Density: theory against experiment

LiErF4 (I41/a). Calculations give 5.99 g/cm³ with r2SCAN. Experiment gives 5.86 g/cm³ (scheelite, from lattice constants) and 5.83 g/cm³ (scheelite).

NdB4 (P4/mbm). Calculations give 5.79 g/cm³ with r2SCAN+rVV10, 5.77 g/cm³ with PBE and 5.77 g/cm³ with r2SCAN. In the lab it is 5.83 g/cm³ (tetragonal, theoretical density).

fcc Au. Calculations give 18.22 g/cm³ with PBE, 18.65 g/cm³ with r2SCAN, 18.99 g/cm³ with r2SCAN+rVV10, 19.64 g/cm³ with LDA and 19.24 g/cm³ with PBEsol. Experiment gives 19.3 g/cm³ (pure), 19.28 g/cm³ (fcc, 293 K, X-ray diffraction) and 19.32 g/cm³ (cast).

BiRhSe (P213). Calculations give 10.19 g/cm³ with r2SCAN, 10.32 g/cm³ with r2SCAN+rVV10, 10.42 g/cm³ with HSE06 and 10.48 g/cm³ with PBEsol. In the lab it is 10.47 g/cm³ (pyrite type, 298 K, ordered, X-ray density).